{"compound": "SiH₂I₂* dissociation to SiHI₂* + H* on the (111) face of Si-terminated NiSi₂ carrying 1.7 PF₃ per nm²", "system": "1.15 nm² cell", "method": "harmonic transition-state theory on optB88-vdW//rev-vdW-DF2", "remark": "the same calculation in rev-vdW-DF2 missed its lab check on clean surfaces' barriers; any barrier to entering the layer is left out", "log10 of the probability of reaction per impinging gas molecule at 300 °C, provided the layer does not block it": -3.2}
{"compound": "diamond-cubic germanium", "system": "N-Si pair (N_Ge–Si_Ge), at the measured lattice, charge -1, Cs symmetry, atom: the defect's N, with 1 Si and 2 Ge as neighbours", "method": "r²SCAN", "Einstein wavenumber ν̃_E in the stiffest direction with the remaining atoms held fixed [cm^-1]": 624, "Einstein wavenumber along the intermediate principal axis (all other atoms fixed) [cm^-1]": 479, "Einstein wavenumber along the softest principal axis (all other atoms fixed) [cm^-1]": 231}
{"compound": "Al3 Ru2", "space_group": "I4/mmm", "system": "Sc diffusion by exchange with a vacancy, on Ru's site, paired with a vacancy of Ru", "method": "r²SCAN", "remark": "a structure wasn't relaxed in its final electronic state", "q_Bader(Sc) at the transition state [e]": 1.40, "local magnetic moment on Sc in the transition state [Bohr magnetons]": 0, "relaxation volume at the saddle point [Å3]": 14.1, "nearest scandium-aluminum distance at the transition state [Å]": 2.68, "nearest scandium-ruthenium distance at the transition state [Å]": 2.85}
{"compound": "a regular La-O bond near the interface of amorphous La2O3 on amorphous SiO2", "system": "0.1 Å into the amorphous SiO2 from interface 1, total charge 0, reaction: La-O + H2O → La-OH + H-O", "method": "HISS", "remark": "one path at one site in one model; the bonds that change differ from those named; not checked against measurements", "activation energy of the forward reaction [eV]": 2.89, "backward barrier [eV]": 0.20, "energy of reaction (final minus initial state) [eV]": 2.69}
{"compound": "perovskite-phase CaTiO₃ with La occupying 1 of the Ca sites and Sc occupying 1 of the Ti sites in 8 formula units", "system": "one quasi-random cell, stress-free, space group P1, pseudocubic axes a ≤ b ≤ c", "method": "LDA", "remark": "not checked against measurements; the perovskite cell's tilts and polarity may come from its cation order; functionals disagree on how polar it is; includes local shifts around the defects", "average Ti polar off-centering along a [Å]": 0.002, "mean polar off-centring of titanium along the b axis [Å]": 0.012, "c component of the average Ti polar displacement [Å]": 0.004}
{"compound": "hydrogen interstitial defect in amorphous In-Mg-Zn oxide of metal composition In:Mg:Zn = 3:1:2", "system": "mean over sites", "method": "HSE06 (relaxed in HSE06)", "remark": "a learned potential made the glass; not checked against measurements; in r2SCAN it would probably ionise first at some sites", "lowest elementary-step migration energy of metal-bound H to another metal, charge -1 [eV]": 0.74}
{"compound": "SiCl₄ on CH₃-covered C54 TiSi₂(111) (Si-terminated, initially 8.8 CH₃/nm²)", "system": "1.36 nm² cell", "method": "rev-vdW-DF2", "remark": "the surface itself rearranges; may include a further rebuilding of the surface", "q_Bader(ads) [e]": -0.01, "adsorption-induced work function shift Δφ [eV]": -0.02, "ω_max of the adsorbate (harmonic) [cm^-1]": 592}
{"compound": "Si(110) with a monolayer of H (one on each outermost Si atom)", "system": "etch step (*Si)(*SiH)Si(OH)2 + H2O(g) + NH3(g) → (*SiH)Si(OH)3 + *SiH + NH3(g) (H2O breaking the Si-Si back bond, with NH3 as the proton's relay; once the site has reacted with 1 H2O), 1.25 nm² cell", "method": "HSE06-D3(BJ)//r2SCAN+rVV10 with a ωB97M-V cluster correction", "remark": "r2SCAN+rVV10 missed its lab check on barriers; the saddle covers only part of the step", "activation energy Ea with respect to the adsorbed reactant state [eV]": 0.53, "ΔE‡ measured from the separated reactants [eV]": -0.37, "backward barrier from the surface-bound products [eV]": 1.34}